{"formula": "OsAc2NaSe6", "sg": "Fm-3m", "xc": "r²SCAN+SOC", "electronic DOS in a window of about ±0.2 eV centered on the Fermi energy [states/eV per atom]": 0.852}
{"formula": "Co5Zr", "sg": "F-43m", "case": "uniaxially strained by -3.6% along [111], zero transverse strain", "xc": "r²SCAN", "electronic DOS in a window of about ±0.2 eV centered on the Fermi energy [states/eV per atom]": 0.948, "electron spin polarization in an energy window around E_F [%]": -63.84, "maximum atom-resolved spin moment [Bohr magnetons]": 1.853, "orbital magnetic moment μ_L of the most magnetic species [Bohr magnetons]": 0.080, "E(ε) − E(0) [meV per atom]": 15.08, "uniaxial stress (tension positive) [GPa]": -10.93}
{"formula": "AlNi2V", "sg": "P4/mmm", "case": "-1% biaxial strain parallel to (001)", "xc": "r²SCAN+rVV10", "electronic DOS in a window of about ±0.2 eV centered on the Fermi energy [states/eV per atom]": 0.880, "average v_F [10⁵ m/s]": 3.266, "E(ε) − E(0) [meV per atom]": 1.028, "mean in-plane stress σ_∥ (positive = tensile) [GPa]": -1.726}
{"formula": "RuCrV2N4", "sg": "P3m1", "xc": "r²SCAN-L", "electronic DOS in a window of about ±0.2 eV centered on the Fermi energy [states/eV per atom]": 0.637}
{"formula": "In3Mn2Y3", "sg": "P-62m", "xc": "WC", "electronic DOS in a window of about ±0.2 eV centered on the Fermi energy [states/eV per atom]": 1.087, "electron spin polarization in an energy window around E_F [%]": -30.77, "maximum atom-resolved spin moment [Bohr magnetons]": 3.314}
{"formula": "Ni2Co2Fe3Mn", "sg": "Amm2", "case": "P = 20 GPa", "xc": "PBEsol", "electronic DOS in a window of about ±0.2 eV centered on the Fermi energy [states/eV per atom]": 1.151, "electron spin polarization in an energy window around E_F [%]": 23.71, "maximum atom-resolved spin moment [Bohr magnetons]": 2.041}
{"formula": "Al3Ag3Co2", "sg": "P4/mmm", "xc": "LDA", "electronic DOS in a window of about ±0.2 eV centered on the Fermi energy [states/eV per atom]": 0.514, "electron spin polarization in an energy window around E_F [%]": 5.99, "maximum atom-resolved spin moment [Bohr magnetons]": 0.315}
{"formula": "Pd2GdSi2", "sg": "I4/mmm", "case": "-3% [001] uniaxial strain", "xc": "optPBE-vdW", "electronic DOS in a window of about ±0.2 eV centered on the Fermi energy [states/eV per atom]": 0.527, "electron spin polarization in an energy window around E_F [%]": -17.46, "maximum atom-resolved spin moment [Bohr magnetons]": 6.772, "E(ε) − E(0) [meV per atom]": 4.982, "uniaxial stress (tension positive) [GPa]": -3.059}
{"formula": "TaNbRu2Co2", "sg": "Imm2", "xc": "OFR2", "electronic DOS in a window of about ±0.2 eV centered on the Fermi energy [states/eV per atom]": 1.360}
{"formula": "HfFeBC", "sg": "P4/nmm", "xc": "HSE06", "remark": "not the ground state", "electronic DOS in a window of about ±0.2 eV centered on the Fermi energy [states/eV per atom]": 0.233, "electron spin polarization in an energy window around E_F [%]": 2.13, "maximum atom-resolved spin moment [Bohr magnetons]": 2.103}
{"formula": "CuMg4Se5", "sg": "Immm", "xc": "MGGAC", "electronic DOS in a window of about ±0.2 eV centered on the Fermi energy [states/eV per atom]": 0.336}
{"formula": "Al4Co", "sg": "Cmmm", "xc": "LDA", "electronic DOS in a window of about ±0.2 eV centered on the Fermi energy [states/eV per atom]": 0.281}